ωB97M-V//r2SCAN+rVV10 gives COS on clean monoclinic HfO2(-111) (adsorbed without dissociation, 0.76/nm²) (remark: not checked against measurements) an adsorption energy E_ads (negative = exothermic) of -1.54 eV. r2SCAN+rVV10 predicts that SiF2 on clean Mo(110) (adsorbed without dissociation, 0.89/nm²) (remark: this method missed its lab check) has an adsorption energy E_ads (negative = exothermic) of -2.89 eV. ωB97M-V//r2SCAN+rVV10 predicts that atomic H adsorbed on Si(111), with one H on each top Si atom (0.87/nm² coverage) (remark: not checked against measurements; at best metastable, as a reacted form is lower in r2SCAN+rVV10; a bond of the surface opens) has an adsorption energy E_ads (negative = exothermic) of -0.73 eV and a ΔE_ads relative to ½ H2(g) of 1.62 eV. RPBE-D3//r2SCAN+rVV10 gives MeNHNH2 adsorbed on α-cristobalite SiO2(101) with 4.9 single silanols per nm² (adsorbed without dissociation, 0.61/nm²) (remark: the same calculation in r2SCAN+rVV10 missed its lab check) an adsorption energy E_ads (negative = exothermic) of -0.91 eV. rev-vdW-DF2//r2SCAN+rVV10 gives HNMe2 adsorbed on bare hexagonal La2O3(0001) (adsorbed without dissociation, 0.83/nm²) an adsorption energy E_ads (negative = exothermic) of -0.80 eV. vdW-DF2 predicts that phenol adsorbed on bare NiSi(010), in the setting Pnma, whose b is the shortest axis (adsorbed without dissociation, 0.89/nm²) (remark: not checked against measurements; the thin slab distorts; the surface is metastable, as it has a lower form) has an adsorption energy E_ads (negative = exothermic) of 0.02 eV. r2SCAN+rVV10//rev-vdW-DF2 gives SiHI3 adsorbed on Si-terminated MnP-type RhSi(011) (axes b < a < c) (remark: the same calculation in rev-vdW-DF2 missed its lab check; some starts fell apart, so it may be short-lived) an E_ads (negative if bound) of -0.93 eV and an E_form (ref. HI(g), SiH4(g), H2(g)) of -3.04 eV. rev-vdW-DF2 gives C2H4 on Zn-precovered Ir(111) (9.7 Zn/nm²) (lateral cell area: 1.03 nm²) (remark: this method missed its lab check on clean surfaces) an E_ads (negative if bound) of -1.02 eV and a change in E_ads with respect to the pristine surface (positive = less strongly bound) of 0.37 eV. r2SCAN+rVV10//rev-vdW-DF2 gives CO2 adsorbed on Ru(0001) precovered with 9.8 CO per nm² (1.02 nm² cell) (remark: the same calculation in rev-vdW-DF2 missed its lab check on clean surfaces) an E_ads (negative if bound) of -0.65 eV. optB88-vdW//rev-vdW-DF2 gives CH2CNH adsorbed on the Hf/N-terminated HfN(100) surface (remark: the same calculation in rev-vdW-DF2 missed its lab check) an E_ads (negative if bound) of -2.71 eV and an E_form (ref. CH4(g), NH3(g), H2(g)) of 1.52 eV. r2SCAN+rVV10 gives acetylacetone (enol) adsorbed on Si0.5Ge0.5(100), with OH on each dimer's Si and H on its Ge, on alternate sides of the row (coverage 0.82 per nm², intact) (remark: not checked against measurements; one random arrangement of the alloy; at best metastable, as a reacted form is lower in r2SCAN+rVV10) an adsorption energy E_ads (negative = exothermic) of -0.88 eV. rev-vdW-DF2 predicts that CH2NH adsorbed on Al/Ni-terminated NiAl(110) (remark: this method missed its lab check) has an E_ads (negative if bound) of -1.18 eV and an E_form (ref. CH4(g), NH3(g), H2(g)) of 1.22 eV. rev-vdW-DF2//r2SCAN+rVV10 predicts that iPrOH adsorbed on fluorinated α-Al2O3(0001), with 15.3 bridging F per nm² (coverage 0.73 per nm², intact) (remark: not checked against measurements) has an adsorption energy E_ads (negative = exothermic) of -0.27 eV. r2SCAN+rVV10 gives TiCl4 adsorbed on hydroxylated MgO(111), with 13.1 bridging OH per nm² (adsorbed without dissociation, 1.09/nm²) (remark: not checked against measurements; a bond of the surface opens) an adsorption energy E_ads (negative = exothermic) of -1.88 eV. rev-vdW-DF2 predicts that SiH2I2 adsorbed on Si-terminated C49-TiSi2(021) (axes a < c < b) (remark: this method missed its lab check) has an E_ads (negative if bound) of -0.49 eV and an E_form (ref. HI(g), SiH4(g), H2(g)) of -1.83 eV. rev-vdW-DF2 predicts that SiF2I2 adsorbed on Ni-terminated δ-Ni2Si(100) (axes b < a < c) (remark: this method missed its lab check) has an E_ads (negative if bound) of -1.44 eV and a ΔE_f [HF(g)/SiH4(g)/HI(g)/H2(g) reference] of -5.20 eV. r2SCAN+rVV10 gives Si2Cl6/monolayer MoS2, freestanding (adsorbed without dissociation, 0.72/nm²) (remark: not checked against measurements) an adsorption energy E_ads (negative = exothermic) of -0.47 eV. HSE06-D3//r2SCAN+rVV10 predicts that adsorbed C2H4 on clean AlN(10-10) (adsorbed without dissociation, 1.08/nm²) (remark: not checked against measurements) has an adsorption energy E_ads (negative = exothermic) of -1.90 eV. RPBE-D3//r2SCAN+rVV10 predicts that N2O adsorbed on hydroxylated wurtzite ZnO(0001), with 5.6 bridging OH per nm² (coverage 0.92 per nm², intact) (remark: not checked against measurements; the slab has an unscreened polarization field) has an adsorption energy E_ads (negative = exothermic) of -0.27 eV. rev-vdW-DF2//r2SCAN+rVV10 predicts that AlCl3 adsorbed on hydroxylated bixbyite In2O3(111), with 3.4 bridging OH per nm² (coverage 0.56 per nm², intact) (remark: not checked against measurements; counts from the monomer, though the vapour can be largely dimers; at best metastable, as a reacted form is lower in r2SCAN+rVV10) has an adsorption energy E_ads (negative = exothermic) of -2.82 eV. r2SCAN+rVV10//rev-vdW-DF2 predicts that SiF3I adsorbed on the (110) facet of tetragonal-phase MoSi2 terminated by molybdenum and silicon (remark: the same calculation in rev-vdW-DF2 missed its lab check) has an E_ads (negative if bound) of -0.83 eV and a ΔE_f [HF(g)/SiH4(g)/HI(g)/H2(g) reference] of -5.56 eV. rev-vdW-DF2 predicts that AlHCl2 adsorbed on Co(0001) (remark: this method missed its lab check; a bond is so stretched that an adsorbate may be little more than its pieces; some starts fell apart, so it may be short-lived) has an E_ads (negative if bound) of -1.81 eV and a ΔE_f (vs. Al(s), HCl(g), H2(g)) of -3.48 eV. r2SCAN+rVV10//rev-vdW-DF2 predicts that CpH adsorbed on Mo/N-terminated β-Mo2N(001) (remark: the same calculation in rev-vdW-DF2 missed its lab check) has an E_ads (negative if bound) of -2.99 eV and a formation energy referenced to gas-phase CH4 and H2 of 3.77 eV. rev-vdW-DF2 predicts that TiCl4 adsorbed on TiN(111) whose next N layer is made up entirely of O, with one H per three O, attached to O (adsorbed without dissociation, 1.08/nm²) (remark: not checked against measurements; an idealized termination) has an adsorption energy E_ads (negative = exothermic) of -0.73 eV.